formula; case; method; remark; adsorption energy of the intact molecule, negative when bound [eV]
methylated amorphous SiO2 (a model of SiOCH), with 2.8 Si-CH3 and 1.4 OH per nm²; "bis(cyclopentadienyl)cobalt adsorbed on a full inhibitor layer of acetic acid (bound by AcOH + OH* → C2H3O2* + H2O; 0.7 per nm²), 1.45 nm² cell"; rev-vdW-DF2//r2SCAN+rVV10; "not checked against measurements; one patch of a glass that a learned potential made; the slab may have a lower form"; -0.54